First-principles data

Crystal; Symmetry; Case; Theory; Remark; Valence band maximum below the vacuum level [eV]
KTlCu2Cl4(0 1 0); I222, no. 23; film thickness 11.0 Å; GGA-PBEsol; -; 5.8
dibarium silicide(0 0 1); Pnma, no. 62; film thickness 10.0 Å; HSE12s; -; 2.0
RbGeO6I(11-20); P312, no. 149; film thickness 10.1 Å; MGGAC; -; 6.8
RaRhF6(11-20); R-3m, no. 166; film thickness 11.4 Å; r²SCAN; -; 7.3
ordered In0.8Al0.2As0.6Sb0.4(11-20); R3m, no. 160; film thickness 8.7 Å; HSE12; doubtful: this k-mesh is coarse for a metal; 5.3
hafnium oxide(0 0 1); C2/m, no. 12; film thickness 8.1 Å; DFT-LDA; -; 8.5
InGaSb2; Pmc21; (010) surface, 7.7 Å film; rev-vdW-DF2; -; 4.6
ordered MoS1.4Se0.2Te0.4; -; iodine at the tellurium position (ITe) (site 2 of 2) in a sheet, 16.7% I substitution; WC; doubtful; 4.4